Computed values

The (001) face of Zn₃Ag₂Au₆ [C2/m] (t_film = 10.3 Å) was studied in vdW-DF2 (remark: doubtful: it includes the strain energy of another functional's geometry), where its γ_surf equals 0.3 J/m². Within PET-OMat-S (machine-learned potential), a neutral V_{Ga} center (next to 1 N) in Al₂Ga₂NP₃ [P1] (32-atom supercell, referenced to the pure elements) is found to have a formation energy E_f of 3.0 eV. The (110) surface of Ba2YMoO6 [Fm-3m] (11.8 Å film) was studied in DFT-r2SCAN, where its E_vac − E_F equals 3.0 eV. Within HISS, PdTa [P4/nmm] is found to have a density of states N(E) averaged over approximately E_F ± 0.4 eV of 0.351 states/eV per atom. Within DFT-PBEsol, Co₃ZrSc₂ [P-3m1] (remark: doubtful) is found to have a density of states N(E) averaged over approximately E_F ± 0.4 eV of 0.605 states/eV per atom. A S_{N} center in TiHfN [P3m1] (1/9 substitution) was studied in DFT-r2SCAN (remark: doubtful), where its ΔE_sub equals 1.3 eV. Within DFT-r2SCAN, PdRu₂Hf₃ [P4/mmm] is found to have a density of states N(E) averaged over approximately E_F ± 0.2 eV of 0.565 states/eV per atom. The (100) face of KCsS [P4/nmm] (t_film = 10.1 Å) was studied in MVS, where its electron affinity equals 0.4 eV. In₂PdZr [Cmcm] was studied in DFT-PBEsol, where its atomic volume equals 20 A^3/atom. The (10-10) face of NiMoAs [P-62m] (t_film = 20.6 Å) was studied in DFT-r2SCAN, where its γ_surf equals 1.8 J/m². Within DFT-PBEsol, Zn₂Au₂LaLi [C2/m] is found to have an atomic volume of 19 A^3/atom. Within DFT-r2SCAN, a Cu_{Co} center (8-fold site) in Co₅Si₃ [P6₃/mcm] (1/20 substitution) (remark: doubtful: the cells may be in different spin or electronic states, so their differences needn't come from the stated change) is found to have a density of states N(E) averaged over approximately E_F ± 0.4 eV of 0.486 states/eV per atom, a DOS spin polarization near E_F of -40.12 %, a M_tot per cell of 17.66 μ_B and a maximum site-projected spin moment of 1.280 μ_B. Experimentally, V2O3 (R-3c) has a work function of 4.9 eV (average for clean surface). The (10-11) surface of corundum-type V2O3 [R-3c] (7.9 Å film) was studied in BEEF-vdW (remark: doubtful), where its E_vac − E_F equals 4.4 eV. Pb substituting for Bi in SrBi2O4 [R-3m] (1 in 8) was studied in PET-OMat-S+D3(BJ) (machine-learned potential), where its ΔE_sub equals 1.0 eV. Within DFT-PBEsol, PtFeHf₂Sb₂ [I-42d] is found to have a G_VRH of 74.03 GPa, a Hill-averaged Young's modulus of 191.5 GPa, a stiffness matrix element C11 of 252.3 GPa, a stiffness matrix element C12 of 109.5 GPa, a stiffness matrix element C13 of 101.4 GPa and a stiffness matrix element C33 of 259.1 GPa. A W_{Mo} center in RuMoTaTi [F-43m] (1/8 substitution) was studied in DFT-HSE06, where its density of states N(E) averaged over approximately E_F ± 0.4 eV equals 0.592 states/eV per atom.